Simulation summary

r2SCAN predicts that the complex formed by S substituting for O and Y substituting for Hf in m-hafnium oxide (charge +3, on the O site with 3 Hf at 2.04 to 2.14 Å) (remark: such values missed their lab check) has an initial-state O 1s core-level binding energy shift relative to the pristine crystal for an atom 1.7 Å from the defect center of 2.27 eV, an initial-state O 1s core-level binding energy shift relative to the pristine crystal for an atom 2.2 Å from the defect center of 0.66 eV, an initial-state O 1s core-level binding energy shift relative to the pristine crystal for an atom 2.4 Å from the defect center of 0.57 eV, an initial-state chemical shift of the oxygen 1s binding energy, referenced to the perfect host, for the atom with the 3rd highest value among 3 distinct kinds located 3.1 Å from the centre of the defect of 0.45 eV, an O 1s BE(defective) − BE(pristine), initial state only, single atom, 2nd highest value of 3 kinds of site at 3.1 Å from the defect centre of 1.47 eV and an oxygen 1s initial-state core-level shift (CLS) in binding energy with respect to the pristine crystal, for the one atom with the highest value among 3 inequivalent types 3.1 Å from the center of the defect of 2.99 eV.
r2SCAN predicts that Sc on Hf's site next to interstitial H in HfZrO4 [Pc] (polar orthorhombic phase, Hf and Zr in alternate (001) planes, charge -2) (remark: such values missed their lab check) has an initial-state O 1s core-level binding energy shift relative to the pristine crystal for an atom 1.7 Å from the defect center of -0.40 eV, an initial-state O 1s core-level binding energy shift relative to the pristine crystal for an atom 1.9 Å from the defect center of -0.46 eV, an initial-state O 1s core-level binding energy shift relative to the pristine crystal for an atom 2.2 Å from the defect center of -0.32 eV, an initial-state O 1s core-level binding energy shift relative to the pristine crystal for an atom 2.6 Å from the defect center of -0.06 eV, an initial-state O 1s core-level binding energy shift relative to the pristine crystal for an atom 2.7 Å from the defect center of -0.43 eV and an initial-state O 1s core-level binding energy shift relative to the pristine crystal for an atom 3.1 Å from the defect center of -0.17 eV.
r2SCAN gives the complex formed by Hf substituting for Zr and the H interstitial in monoclinic zirconia (charge +1) (remark: such values missed their lab check) an initial-state O 1s core-level binding energy shift relative to the pristine crystal for an atom 1.2 Å from the defect center of 1.64 eV, an initial-state O 1s core-level binding energy shift relative to the pristine crystal for an atom 1.6 Å from the defect center of 0.24 eV, an initial-state O 1s core-level binding energy shift relative to the pristine crystal for an atom 2.2 Å from the defect center of 0.15 eV, an initial-state O 1s core-level binding energy shift relative to the pristine crystal for an atom 2.5 Å from the defect center of 0.19 eV, an initial-state O 1s core-level binding energy shift relative to the pristine crystal for an atom 2.8 Å from the defect center of 0.26 eV and an initial-state O 1s core-level binding energy shift relative to the pristine crystal for an atom 2.9 Å from the defect center of 0.23 eV.